Calculated properties

With transition-state theory with Eckart tunneling on PBE0-D3(BJ)//ωB97X-D3(BJ), we obtain for the gas-phase protolysis Pt(CH3)2(cod) + (CH3)3CNH2 → Pt((CH3)3CNH)(CH3)(cod) + CH4 (cod: 1,5-cyclooctadiene) (remark: the same calculation in ωB97M-V missed its lab check on rates) a log₁₀[k∞(100 °C)/(cm³ molec⁻¹ s⁻¹)] of -36.5, a log₁₀[k∞(200 °C)/(cm³ molec⁻¹ s⁻¹)] of -32.5, a log₁₀[k∞(300 °C)/(cm³ molec⁻¹ s⁻¹)] of -29.7 and a log₁₀[k∞(400 °C)/(cm³ molec⁻¹ s⁻¹)] of -27.6. Calculations on the 10 O atoms (those within 4 Å of the defect) at an O vacancy (charge +2; the missing O was bonded to 3 Ga; nearest metals Ga at 1.8 Å, Ga at 2.2 Å, Ga at 2.5 Å, Zn at 2.9 Å and Zn at 3.8 Å) in amorphous Ga-Zn oxide (Ga:Zn = 1:1) with r²SCAN (remark: not checked against measurements; a learned potential made the glass; includes a lasting rearrangement of the glass; without the cell's charged background, about 0.2 eV higher per unit of positive charge) yield an average initial-state O 1s core-level binding energy shift relative to the same atoms in the defect-free structure of 0.15 eV. Calculations on an F atom (bonded to B; accepting an H bond from O; one of 2 alike) of intact adsorbed BF3 on OH-terminated m-HfO2(001) (7.6 bridging OH nm⁻²) (coverage 0.95 per nm²) with HSE06 ΔSCF on r2SCAN+rVV10 geometries (remark: its lab check passed, but had no case like this) yield a F 1s BE (vs. E_vac of the adsorbate-free surface, one-point calibration to experiment) of 691.18 eV. With RPBE ΔSCF on r2SCAN+rVV10 geometries, we obtain for a Cl atom (bonded to W; Cl-W 2.26 Å) of intact adsorbed WOCl4 on O-covered Ir(111) (0.25 ML, fcc sites, 2×2) (coverage 0.98 per nm²) (remark: its lab check passed, but had no case like this; partly dissociated, with a bond stretched by over 18%; at best metastable, as a reacted form is lower; a bond of the surface opens) a Cl 2p3/2 core-level binding energy relative to EF (calibrated against one experimental peak) of 198.26 eV. With ωB97M-V//ωB97X-D3(BJ), we obtain for the gas-phase dissociation ScCl2(OSiMe3)⁻ → ScCl(OSiMe3) + Cl⁻ (remark: not checked against measurements) a reaction energy for dissociation at 0 K of 3.09 eV. Calculations on gaseous FeCp2 (name: bis(cyclopentadienyl)iron) with G0W0@ωB97X-D3(BJ)//ωB97X-D3(BJ) (remark: not checked against measurements) yield an electron binding energy of occupied level 13, numbered downward from the highest with degenerate levels taken together of 22.4 eV and an electron binding energy of occupied level 14, numbered downward from the highest with degenerate levels taken together of 26.9 eV. Calculations on an O atom (bonded to 1 In, 1 Ga and 2 Zn; 3.72 Å from the defect) at interstitial H (charge -1; as H on metal; nearest metals Ga at 1.8 Å, In at 1.9 Å, Ga at 2.6 Å, In at 2.8 Å and Zn at 3.5 Å) in amorphous InGaZnO4 quenched at 3 K/ps with HSE06 on r2SCAN geometries (remark: such values missed their lab check; a learned potential made the glass; usually not the lowest form at this charge; includes a lasting rearrangement of the glass) yield a ¹⁷O QCC (C_Q) of 2.73 MHz. With r²SCAN, we obtain for the polar Pca2₁ phase of Hf0.5Zr0.5O2 with 3.12 cat.% Ba and 6.25 cat.% Ta (stress-free, one quasi-random Zr15Hf14Ta2BaO64 cell) a direction-averaged clamped-strain static permittivity of 25.5, a low-frequency dielectric constant along [100], the long axis, at constant strain of 22.1, a κ along b (static, fixed strain) of 28.5 and an εcc(0) at fixed strain, c being the polar axis of 26.1. Calculations on an Al substitutional on La complexed with a Si substitutional on La (Al_La–Si_La) in hexagonal lanthanum sesquioxide (P-3m1) (charge -1, C1 symmetry, local vibrational mode: the highest of 7, mainly a stretch of O-Al) with r²SCAN (remark: the structure may be metastable in r2SCAN) yield a normalized kinetic energy distribution (KED) weight in the mode for a neighboring O atom 1.77 Å away from the defect's Al of 0.43, a kinetic energy distribution (KED) fraction for the Al atom in the defect of 0.35, a normalized kinetic energy distribution (KED) weight in the mode for a neighboring O atom 1.71 Å away from the defect's Si of 0.09, a kinetic energy distribution (KED) fraction for the Si atom in the defect of 0.05, a normalized kinetic energy distribution (KED) weight in the mode for a neighboring O atom 1.80 Å away from the defect's Al of 0.02 and a vibration angle of the defect's Al atom with respect to the c-axis of 80 deg. Calculations on the band of the O-H stretch of weakly hydrogen-bonded OH bonded to Si (one mode per cell) at the reacting site before the step La-O-H* + Hf(NMe2)4 → La-O-Hf(NMe2)3* + HNMe2 (earlier: LaCp3 binds at O-H and loses Cp as CpH, then H2O replaces the grafted group's Cp with OH, releasing CpH (twice)) on α-cristobalite SiO2(101) with 4.9 single silanols per nm² (1.6 nm² cell) with r2SCAN+rVV10 (remark: such values missed their lab check in r2SCAN+rVV10; other bonds also changed, which the equation doesn't show) yield a harmonic vibrational wavenumber ν̃ of 3771 cm⁻¹ and an ω_harm (D in place of H) of 2747 cm⁻¹. With HSE, we obtain for a Si vacancy near the interface of Hf0.5Zr0.5O2/SiO2 on Si(001) (7.2 Å into the Si from interface 1, the upper (001) face of Si against SiO2, at a site bonded to 4 Si) (remark: one site in one model; a nearby site is lower; a lower state of another sort isn't counted; this method missed its lab check) a vertical charge transition level above the Si VBM (charge +1 → 0) of 0.43 eV, a relaxation energy after the vertical transition from charge +1 to 0 of 0.19 eV and an offset ΔQ of the potential energy minima in the configuration coordinate diagram, +1/0 of 6.3 amu^½ Å. Calculations on niobium interstitial in amorphous Ni50Ta50 (relaxed from the largest voids, mean over sites) with PBEsol on r2SCAN geometries (remark: not checked against measurements; a learned potential made the glass; other atoms move most in some hops) yield a solution energy at the easiest hop's saddle against bulk Nb of 2.38 eV. Calculations on an O atom (of a hydroxyl; neighbours Ga at 1.89 Å (which has 4 O), Zn at 2.02 Å (4 O), Zn at 2.20 Å (5 O); H at 1.007 Å; 1.01 Å from the defect) at interstitial H (charge +1; as a hydroxyl; nearest metals Ga at 2.4 Å, Zn at 2.5 Å, Zn at 2.5 Å, Ga at 2.6 Å and Ga at 2.8 Å) in amorphous Ga-Zn oxide (Ga:Zn = 5:1) with HSE06 on r2SCAN geometries (remark: such values missed their lab check; a learned potential made the glass) yield a ¹⁷O QCC (C_Q) of -3.57 MHz and a quadrupole asymmetry parameter η of 0.62. Calculations on a wurtzite-type Al0.67Sc0.33N(0001) capacitor with Ti-terminated TiN(111) electrodes at zero bias (8 cation planes thick, ordered alloy with zigzag chains of the rarer cation, rock-salt TiN strained to fit the film, abrupt single-domain model, with Ru in place of the metal of the electrode's first plane at its top interface, polarized away from the top interface) with LDA on r2SCAN+rVV10 geometries (remark: not checked against measurements; the electrode is strained by up to 5.6%; an electrode reconstructed) yield a shift of the top interface's electron barrier from the unmodified interface's of 0.83 eV. With DD-r2SCAN, we obtain for a N substitutional on O (N_O) in α-aluminum(III) oxide (net spin 0 μB at charge +1 and 1 μB at charge 0) (remark: the spin is unsure) a (+/0) defect level above the top of the valence band of 2.03 eV and a (+/0) defect level below the bottom of the conduction band of 8.12 eV. With HSE06 on r2SCAN geometries, we obtain for an O atom (bonded to 2 Ga and 1 Zn at 1.86 to 1.95 Å) in amorphous oxide with a metal composition of In:Ga:Zn = 2:1:3 (defect-free, quenched sample 7) (remark: such values missed their lab check; a learned potential made the glass) a ¹⁷O QCC (C_Q) of 3.79 MHz. Calculations on the first transition state in the aqueous cleavage of the Si-O bond of Si(NH2)(OH)2-OSiH3 (a cluster model of silicon oxynitride) by H2F3⁻ (3 further explicit waters, etchant at 1 mol/L, associative path; at this point: Si-F forms) with ωB97M-V/SMD//B3LYP-D4 yield a Wiberg bond index of the Si–O bond to the leaving group of 0.74, a q_IAO(central Si) of 1.91 e, an IAO partial charge of the leaving oxygen atom of -1.02 e and a Wiberg bond order (WBO) of the forming silicon–fluorine bond of 0.14. Calculations on a substitutional Ru atom (Ru_Ge) in diamond-cubic germanium (at the measured lattice, charge -1, spin 1/2, about C3v symmetry, nucleus: Ge with 4 Ge at 2.44 to 2.45 Å, 10.16 Å from the atom with the most spin, mean of 3 alike) with HSE (remark: sensitive to the k-mesh) yield a site spin magnetisation (Voronoi-cell integration) of 0.008 electrons, a l = 0 projected spin population in the atom's PAW sphere of 0.003 electrons and a PAW-sphere p spin population of the atom of 0.002 electrons. Calculations on the gas-phase oxidative addition Rh(EtCp) + HI → RhH(EtCp)I with r2SCAN-D4//ωB97X-D3(BJ) (remark: the same calculation in ωB97M-V missed its lab check on transition metals' reaction enthalpies) yield a ΔH_rxn at 298 K of -281.3 kJ mol⁻¹. With HSE06 on r2SCAN geometries, we obtain for an O atom (bonded to 1 In, 1 Ga and 1 Zn at 1.82 to 2.05 Å) in amorphous oxide with a metal composition of In:Ga:Zn = 3:2:1 (defect-free, quenched sample 6) (remark: such values missed their lab check; a learned potential made the glass) a ¹⁷O QCC (C_Q) of 3.41 MHz. Calculations on an oxygen divacancy (V_O–V_O) in zircon-type ZrSiO4 (charge -1, spin 1/2, about C2 symmetry, nucleus: O with 1 Si at 1.64 Å and 2 Zr at 2.12 to 2.23 Å, 2.23 Å from the atom with the most spin, mean of 2 alike) with r2SCAN on HSE06 geometries (remark: this charge is never the stable one) yield a ¹⁷O NQCC of -3.09 MHz and a site spin magnetisation (Voronoi-cell integration) of 0.024 electrons. With ωB97M-V/C-PCM//B3LYP-D4, we obtain for silicon cluster Si(SiH3)2F-H: Si-H cleavage by aqueous OH⁻ with N(CH3)4⁺ (3 further explicit waters, etchant at 1 mol/L, its parts already together, associative path) (remark: this method missed its lab check) a Gibbs free energy of the intermediate (adduct) relative to the separated reactants at 25 °C of -30.6 kJ mol⁻¹, a ΔG‡ of TS2 measured from the separated reactants at 25 °C (Si–H scission and 2 H transfers) of 12.7 kJ mol⁻¹ and a product-complex free energy at 25 °C, referenced to the free reactants of -107.2 kJ mol⁻¹. With RPBE//rev-vdW-DF2, we obtain for the reaction Ru(CH3)Cp(CO)2* → Ru(CH3)(CO)2* + (Cp)* on Ru(0001) precovered with 1.9 (Cp) per nm² (1.59 nm² cell) (remark: only an estimate, as no saddle converged; the clean surface's value is doubtful; it binds differently on the clean surface) a ΔΔE_TS (covered − clean, each vs. gas phase) of 0.81 eV. With harmonic transition-state theory on RPBE//rev-vdW-DF2, we obtain for bond cleavage in adsorbed SiHBr2 yielding SiHBr* + Br* on the Mo/Si termination of tetragonal MoSi2(110) (remark: the saddle has no imaginary mode on a rigid slab; the saddle is mainly another motion than the bond's breaking) a log10 of the forward rate coefficient in s⁻¹ at 200 °C of 10.2, a log10 of the forward rate coefficient in s⁻¹ at 300 °C of 10.6, a log10 of the forward rate coefficient in s⁻¹ at 400 °C of 11.0 and a base-10 logarithm of the per-site reverse rate constant in s⁻¹ at 300 °C and unit coverages of 7.3.